Computed values

Calculations on the band of the twist of NH2 bonded to Hf and Si (mixed with the rock of NH2 bonded to Hf and Si; the lower in wavenumber of 2 such; 2 modes per cell) at the reacting site after the step N-HfCl3* + N2H4 → N-HfCl2(NHNH2)* + HCl (earlier: HfCl4 binds at N-H and loses Cl as HCl) on β-Si3N4(0001) with NH2 and NH coverages of 6.0 and 6.0 nm⁻² (supercell cross-section 1.5 nm²) with DFT (PBEsol) (remark: such values missed their lab check in r2SCAN+rVV10; the product may have lower forms) yield a harmonic band position averaged over modes with intensities as weights of 856 cm-1.
Calculations on a gain peak (mostly the O-H stretch of hydrogen-bonded OH bonded to two Al and Hf) in the infrared difference spectrum (after less before, reacting groups only, field normal to the surface, 20 cm-1 line width) of the step O-H* + O-Hf(OH)3* → (O)2Hf(OH)2* + H2O (earlier: HfCl4 binds at O-H and loses Cl as HCl, then H2O replaces the grafted group's Cl with OH, releasing HCl (three times)) on hydroxylated α-Al2O3(0001), with 15.3 bridging OH per nm² (1.4 nm² cell) with r2SCAN+rVV10 (remark: such values missed their lab check in r2SCAN+rVV10; the product may have lower forms) yield a harmonic vibrational frequency of 3480 cm-1.
Calculations on the band of the rock of NH2 bonded to two Hf (2 modes per cell) at the reacting site after the step N-H* + HfCl4 → N-HfCl3* + HCl on aminated monoclinic HfO2(001) covered with bridging NH2 (3.8 per nm²) and bridging OH (3.8 per nm²) (supercell cross-section 1.1 nm²) with r2SCAN+rVV10 (remark: such values missed their lab check in r2SCAN+rVV10; the product may have lower forms; less sure, as it couples to atoms that were held) yield a harmonic band position averaged over modes with intensities as weights of 580 cm-1 and a harmonic vibrational frequency upon H-to-D isotopic substitution of 464 cm-1.
Calculations on the band of the symmetric stretch of H bonded to B and Ge (one mode per cell) at the reacting site after the step B2H6(g) → BH3* + BH3(g) (at two bonded surface atoms (bare Ge and bare Ge)) on otherwise H-passivated (110) surface of Si (supercell cross-section 1.3 nm²) with rev-vdW-DF2 (remark: the product may have lower forms) yield a harmonic vibrational frequency of 1701 cm-1.
Calculations on the band of the torsion of CH3 bonded to C (mixed with the skeletal bend at N bonded to two C and Si; one mode per cell) at the reacting site before the step O-SiH2(NEt2)* + H2O → O-SiH2(OH)* + HNEt2 (earlier: SiH2(NEt2)2 binds at O-H and loses NEt2 as HNEt2) on amorphous InGaZnO4 with a surface OH density of 6.9 nm⁻² (supercell cross-section 1.2 nm²) with rev-vdW-DF2 (remark: such values missed their lab check in r2SCAN+rVV10; one small patch, and a learned potential made the glass) yield a harmonic vibrational frequency of 324 cm-1.
With r2SCAN+rVV10, we obtain for the band of the rock of CH3 bonded to C (mixed with the C-C stretch of CH3 bonded to C; 2 modes per cell) at the reacting site after the step O-SiMe3* + SiH2(NEt2)2 → O-SiH2(NEt2)* + SiMe3(NEt2) (earlier: SiMe3(NMe2) binds at O-H and loses NMe2 as HNMe2) on α-cristobalite SiO2(101) surface with 4.9 single silanol groups per nm² (supercell cross-section 1.6 nm²) (remark: such values missed their lab check in r2SCAN+rVV10; the product may have lower forms) a harmonic band position averaged over modes with intensities as weights of 1111 cm-1.
With RPBE at r2SCAN's lattice, we obtain for a N_{O}-N_{O} pair in cubic Y2O3 (charge +1, C2 symmetry, local vibrational mode: the only one, mainly a stretch of N-N) (remark: its lab check passed, but had no case like this) a harmonic frequency of 1050 cm-1.
Calculations on the band of the umbrella of CH3 bonded to C (the higher in wavenumber of 2 such; one mode per cell) at the reacting site after the step Ru(dmbd)(CO)3 → Ru(dmbd)(CO)2* + CO* (dmbd = 2,3-dimethylbutadiene) on W(110) with no preadsorbed species (supercell cross-section 1.1 nm²) with DFT (PBEsol) (remark: such values missed their lab check in r2SCAN+rVV10; the product may have lower forms) yield a harmonic vibrational frequency of 1339 cm-1.
Calculations on a Mg_{Zn}-Si_{Zn} pair in wurtzite ZnO (charge +2, Cs symmetry, local vibrational mode: the highest of 9 found about its light atoms) with r2SCAN meta-GGA (remark: its lab check passed, but had no case like this; further local modes may be missing) yield a harmonic frequency of 836 cm-1 and a harmonic wavenumber for ²⁸Si → ³⁰Si isotopic substitution at the Si atom of the defect of 823 cm-1.
Calculations on the band of the antisymmetric Al-N stretch of NH bonded to three Al (9 modes per cell) on AlN(10-10) with 1 ML NH2 atop surface Al and 1 ML H atop surface N (one per site) (supercell cross-section 0.9 nm²) with r2SCAN+rVV10 yield a harmonic band position averaged over modes with intensities as weights of 656 cm-1 and a harmonic vibrational frequency upon H-to-D isotopic substitution of 617 cm-1.
With PBEsol at r2SCAN's lattice, we obtain for W on Hf's site next to interstitial H in HfZrO4 (space group Pc) (polar orthorhombic phase, Hf and Zr in alternate (001) planes, charge 0, C1 symmetry, local vibrational mode: the highest of 3, mainly a stretch of W-H) a harmonic frequency of 1941 cm-1.
With HSE06 at r2SCAN's lattice, we obtain for a C_{i}-C_{i} pair in 4H-SiC (4H polytype, charge +1, Cs symmetry, local vibrational mode: the 3rd highest of 4, shared by the defect's C and C) a harmonic frequency of 1238 cm-1.